r2SCAN+rVV10 run on BaCaMnTe3 (Cmcm), (130) surface, Mn termination above Ba finished: surface energy per unit area = 0.48 J/m²
r²SCAN run on YGe (I41/amd), (101) surface, ending in Y over Ge and Y finished: surface energy per unit area = 1.30 J/m²
r²SCAN run on ScMgNi (Cmcm), (010) surface, ending in Mg over Sc finished: surface energy per unit area = 0.84 J/m²
r²SCAN run on GeRhY (Pnma), (101) surface, Y2Ge termination above Rh finished: surface energy per unit area = 1.20 J/m²
r²SCAN run on CuLuSi (P63/mmc), (10-10) surface, a half-occupied layer of Lu termination above CuSi finished: surface energy per unit area = 2.07 J/m²
r²SCAN run on Mg2Ni9Y (R-3m), (10-11) surface, a half-occupied layer of Y termination above Ni finished: surface energy per unit area = 1.96 J/m²
r2SCAN+rVV10 run on As2SeTe2 (R-3m), (01-18) surface, Te termination above As finished: surface energy per unit area = 0.31 J/m²
r²SCAN run on Al2O6W (P42/mnm), (001) surface, AlO2 termination above WO2 finished: surface energy per unit area = 1.56 J/m²
r²SCAN run on Ni3Sn (P63/mmc), (0001) surface, ending in Ni3Sn over Ni3Sn finished: surface energy per unit area = 1.56 J/m²
r²SCAN run on Co8Ge (I4/mmm), (100) surface, a half-occupied layer of Co2Ge termination above Co finished: surface energy per unit area = 2.24 J/m²
r2SCAN+rVV10 run on SeTe2Zn3 (Cc), (010) surface, Zn2TeSe termination above Zn finished: surface energy per unit area = 0.48 J/m²
r²SCAN run on P3Ru (P-1), (001) surface, P termination above Ru finished: surface energy per unit area = 1.85 J/m²
r²SCAN run on silver tantalate (P4/mbm), (101) surface, O termination above AgTaO finished: surface energy per unit area = 0.87 J/m²
r²SCAN run on FeLa3O7 (Cmcm), (001) surface, a half-occupied layer of LaFe termination above 2 O finished: surface energy per unit area = 0.87 J/m²
r²SCAN run on CuPS3 (P42/mnm), (101) surface, S termination above Cu finished: surface energy per unit area = 0.17 J/m²
r²SCAN run on GaO4Ru (P21/c), (001) surface, 2 O termination above GaRu finished: surface energy per unit area = 1.46 J/m²
r2SCAN+rVV10 run on La4SnBi2 (I-42d), (001) surface, ending in half a plane of Bi over 2 La finished: surface energy per unit area = 1.00 J/m²
r2SCAN+rVV10 run on La3NZn (R-3c), (10-11) surface, a half-occupied layer of N termination above La finished: surface energy per unit area = 1.19 J/m²
r²SCAN run on orthorhombic ruthenium diboride, (010) surface, a half-occupied layer of Ru termination above B finished: surface energy per unit area = 3.50 J/m²
r²SCAN run on CaInSrZn (F-43m), (110) surface, CaInSrZn termination above CaInSrZn finished: surface energy per unit area = 0.61 J/m²
r2SCAN+U run on CoF6Sr2 (P21/c), (100) surface, F termination above Sr, F and F finished: surface energy per unit area = 0.44 J/m²
r2SCAN+rVV10 run on Bi2CaSr2 (P-3m1), (0001) surface, Sr termination above Bi finished: surface energy per unit area = 0.45 J/m²
r²SCAN run on Ag2PdP2O7 (C2/c), (110) surface, ending in O (out of 3 O) over O, AgP, O, 2 O (out of 3 O) and P finished: surface energy per unit area = 0.44 J/m²
r²SCAN run on As3LiO12Zr2 (R-3c), (01-12) surface, a half-occupied layer of Li termination above O finished: surface energy per unit area = 0.63 J/m²
r2SCAN+rVV10 run on BiPb3Pt (P42/mnm), (100) surface, Pb termination above Bi and Pb finished: surface energy per unit area = 0.57 J/m²
r2SCAN+rVV10 run on F10HPPb2 (P-1), (111) surface, 3 F termination above PbF finished: surface energy per unit area = 0.34 J/m²
r2SCAN+rVV10 run on silicon monotelluride (Cmc21), (010) surface, Te termination above Si finished: surface energy per unit area = 0.16 J/m²
r2SCAN+U run on MgMnO6Si2 (C2/c), (001) surface, O termination above O and SiO finished: surface energy per unit area = 1.43 J/m²
r²SCAN run on elpasolite Cs2F6InNa, (111) surface, a half-occupied layer of Na termination above CsF3 finished: surface energy per unit area = 0.41 J/m²
r²SCAN run on NiAs-type PbPt, (10-10) surface, Pb termination above 2 Pt finished: surface energy per unit area = 0.73 J/m²
r²SCAN run on FeMn2 (C2/c), (110) surface, Mn termination above Mn and Fe finished: surface energy per unit area = 2.10 J/m²
r²SCAN run on AsBaFMn (P4/nmm), (112) surface, BaAs termination above Mn2F2 finished: surface energy per unit area = 0.82 J/m²